Computed values

We ran HSE06 ΔSCF on r2SCAN+rVV10 geometries on a surface Si atom (bonded to 2 Si, and to N and F of the adsorbate; 2.9 Å below the adsorbate-free surface's top heavy atom) beside reacted NF3 (split into N (on Si) and 3 × F (on Si)) on Si(100)(2×1) with 0.5 ML OH and 0.5 ML H paired on each dimer, with OH confined to one side of the row (surface coverage 0.85 nm⁻²) (remark: other products may be lower) and found that its Si 2p3/2 XPS binding energy referred to the vacuum level of the surface before adsorption and calibrated to a single measured peak is 105.93 eV and its Si 2p3/2 binding energy shift relative to the substrate peak is 2.25 eV.
We ran LAK on r2SCAN geometries on a Ga atom (bonded to 4 O; 3.63 Å from the defect) at interstitial H (charge +1; as a hydroxyl; nearest metals Zn at 2.5 Å, In at 2.6 Å, Ga at 3.0 Å, In at 3.0 Å and In at 3.2 Å) in glassy InGaZnO4 (remark: such values missed their lab check; a learned potential made the glass; includes a lasting rearrangement of the glass) and found that its ⁷¹Ga QCC (C_Q) is -20.6 MHz.
We ran ωB97X-D3(BJ) on gaseous SiCl2(OEt)⁺ (singlet, cation of: dichloro(ethoxo)silicon) and found that its q_Hirshfeld(Si) is 0.69 e, its Hirshfeld partial charge on each chlorine atom is 0.11 e and its Hirshfeld group charge q(OEt) is 0.10 e.
We ran DFT-PBEsol on the band of the bend of OH bonded to Hf and Si (one mode per cell) at the reacting site after the step Hf-O-H* + HfCl4 → Hf-O-HfCl3* + HCl (earlier: HfCl4 binds at O-H and loses Cl as HCl, then H2O replaces the grafted group's Cl with OH, releasing HCl (three times)) on alpha-cristobalite SiO2 (101) surface carrying 4.9 × 10¹⁴ single silanols/cm² (cell area 1.6 nm²) (remark: not checked against measurements; the product may have lower forms; rough, from few k-points) and found that its IR band intensity per simulation cell (sum over both field directions parallel to the surface) is 110 km/mol.
When one Au atom adsorbed on bare NiSi(010) (Pnma, b < a and b < c) (adsorbate–surface reactions permitted) is calculated with RPBE (remark: the same calculation in r2SCAN+rVV10 missed its lab check; it reacts with the surface, and a lower structure may well be missing; the thin slab distorts; the surface is metastable, as it has a lower form), the −E_ads, relative to the free atom (positive for stable adsorption) is 3.00 eV.
When a free-standing (110) film of 5 cation layers cut from rock salt (Fm-3m) GaN (bare) is calculated with r2SCAN+rVV10 (remark: not checked against measurements; it may have no barrier to the lower form; only metastable), the average Bader charge on the cations of cation plane 1, counting inwards from the surface (mean of the two sides) is 1.42 e, the average Bader charge on the cations of cation plane 2, counting inwards from the surface (mean of the two sides) is 1.70 e and the average Bader charge on the cations of cation plane 3, counting inwards from the surface (mean of the two sides) is 1.72 e.
We ran optB88-vdW//rev-vdW-DF2 on the ring opening of adsorbed cyclo[BBB] to adsorbed BBB on Rh(211) (remark: not checked against measurements; the surface itself rearranges) and found that its ΔEr (each adsorbed species calculated separately) is -0.83 eV.
We ran rev-vdW-DF2 on the elementary step Me-amd_ads + NH3_ads → HMe-amd_ads + NH2_ads on the (111) facet of Ir (HMe-amd: N,N'-dimethylacetamidine, Me-amd: N,N'-dimethylacetamidinate) (remark: this method missed its lab check) and found that its activation energy Ea (reference: reactants adsorbed separately) is 0.85 eV.